{"compound": "NiSi", "space_group": "Pnma", "system": "silver at an interstitial site", "method": "RPBE on r2SCAN geometries", "remark": "not checked against measurements; it pushes an atom of Ni off its site", "heat of solution of Ag from bulk silver [eV]": 2.61}
{"compound": "W substituting for Rh at the Σ5 (310)[001] symmetric tilt grain boundary in RhAl with the CsCl structure", "system": "optimal segregation site, A = 0.84 nm² per solute atom", "method": "r²SCAN", "shortest W–Al interatomic distance involving the solute [Å]": 2.68, "shortest W–Rh interatomic distance involving the solute [Å]": 2.89, "Hirshfeld spin moment of the W solute [Bohr magnetons]": 0.00, "volume of the Voronoi polyhedron around the W solute [Å3]": 15.8}
{"compound": "hydroxylated In2O3 (bixbyite) (111), 3.4 bridging OH/nm^2", "system": "reaction O-GaMe2* + H2O → O-GaMe(OH)* + CH4 (co-reactant's ligand exchange; following O-H* + GaMe3 → O-GaMe2* + CH4; the grafted Ga is bonded to one O and one OH of the surface), 1.78 nm² simulation cell", "method": "transition-state theory on rev-vdW-DF2//r2SCAN+rVV10", "remark": "r2SCAN+rVV10 missed its lab check on barriers; the barrier may be largely the molecule's release from another site", "log10 of the rate coefficient in s⁻¹ for crossing the barrier out of the adsorbed state at 400 °C": 4.8}
{"compound": "β-Si3N4 (0001) with surface densities of 6.0 nm⁻² for NH2 and 6.0 nm⁻² for NH", "system": "surface N atom (bonded to 2 H and Si, and to Si of the adsorbate; donating 2 H bonds to N; 0.1 Å below the adsorbate-free surface's top heavy atom) beside intact adsorbed Si2Cl6, adsorbate coverage of 0.67 per nm²", "method": "r2SCAN+rVV10", "N-H bond length (min) [Å]": 1.04, "largest bond length d(N–H) [Å]": 1.06, "N–Si bond length [Å]": 1.83, "surface–adsorbate N–Si bond length [Å]": 1.83, "shortest H···N distance as hydrogen-bond donor [Å]": 1.73}
{"compound": "amorphous Al2O3 with 7.2×10¹⁴ OH/cm²", "system": "MoO2Cl2 adsorbed on a full inhibitor layer of iodoethane (bound by EtI + H* → C2H5* + HI; 4.5 per nm²), less one molecule per cell,, 1.11 nm² periodic slab model", "method": "HSE06-D3(BJ)//r2SCAN+rVV10", "remark": "not checked against measurements; one patch of a glass that a learned potential made; the slab has a lower form", "adsorption energy of the intact molecule, negative when bound [eV]": -1.22}
{"compound": "4H-polytype SiC(000-1) otherwise covered by H", "system": "reaction SiH4(g) → SiH3* + H* (dissociative adsorption) at two neighbouring top atoms (bare C and bare C), 0.98 nm² simulation cell", "method": "r2SCAN+rVV10", "remark": "this method missed its lab check on barriers; a spin crossing wasn't calculated; its electronic state is in doubt", "activation barrier from the adsorbed state [eV]": 0.27, "transition-state energy relative to the separated reactants [eV]": 0.01, "Ea,rev [eV]": 4.33, "Ea,overall (largest energy increase from any state to a later one) [eV]": 0.27}
{"compound": "Hf0.5Zr0.5O2 (polar orthorhombic Pca2₁) doped with Zn on 3.12% of the cation sublattice and charge-balanced by vacancies on 1.56% of O sites", "system": "(111) film, -2% epitaxial strain, one Zr16Hf15ZnO63 SQS supercell", "method": "r2SCAN+rVV10", "effective coordination number of Zn": 4.9, "d_mean(Zn), bond length [Å]": 2.064, "effective coordination number of Hf": 6.7, "d_mean(Hf), bond length [Å]": 2.114, "effective coordination number of Zr": 6.7, "d_mean(Zr), bond length [Å]": 2.131}
{"compound": "gaseous GaH3", "system": "name: gallium trihydride", "method": "PBE0-D3(BJ)//ωB97X-D3(BJ)", "vertical ionisation energy (VIE) [eV]": 11.09}